{"formula": "Ba2Nb2O5", "sg": "Cmcm", "xc": "DFT-r2SCAN", "formation energy [eV per atom]": -2.88}
{"formula": "Mn3Al2SiO10(OH)2", "sg": "P2/m", "xc": "r2SCAN+rVV10", "formation energy [eV per atom]": -2.36}
{"formula": "ZrTiVMn3", "sg": "P63mc", "xc": "DFT-PBEsol", "formation energy [eV per atom]": -0.20}
{"formula": "SnRu2Se4", "sg": "Pc", "xc": "r2SCAN+rVV10", "formation energy [eV per atom]": -0.42}
{"formula": "BiRuTcO6", "sg": "P312", "xc": "DFT-r2SCAN", "formation energy [eV per atom]": -1.36}
{"formula": "ThTi6N2", "sg": "C2/m", "xc": "DFT-r2SCAN", "formation energy [eV per atom]": -0.80}
{"formula": "FeTa2Te6", "sg": "P4/mmm", "xc": "r2SCAN+rVV10", "formation energy [eV per atom]": 0.00}
{"formula": "BiV3O6", "sg": "P63/mcm", "xc": "r2SCAN+U+rVV10", "formation energy [eV per atom]": -2.04}
{"formula": "Ag2Bi4Te7", "sg": "P21/m", "case": "spin polarisation off", "xc": "r2SCAN+rVV10", "formation energy [eV per atom]": -0.22}
{"formula": "FeTi3N2", "sg": "P63/mmc", "xc": "DFT-PBEsol", "formation energy [eV per atom]": -1.29}
{"formula": "Ba4Sb2Te", "sg": "I-42d", "xc": "r2SCAN+rVV10", "formation energy [eV per atom]": -1.58}
{"formula": "Co15P49", "sg": "R-3", "xc": "DFT-r2SCAN", "formation energy [eV per atom]": -0.45}
{"formula": "NaBe2BC2", "sg": "Pnma", "xc": "DFT-r2SCAN", "formation energy [eV per atom]": -0.07}
{"formula": "ZnAl2SnO5", "sg": "C2/m", "xc": "r2SCAN+rVV10", "formation energy [eV per atom]": -2.52}
{"formula": "Ti3NbGe2", "sg": "I4mm", "xc": "DFT-r2SCAN", "formation energy [eV per atom]": -0.62}
{"formula": "MnPd8", "sg": "P-1", "xc": "DFT-r2SCAN", "formation energy [eV per atom]": -0.17}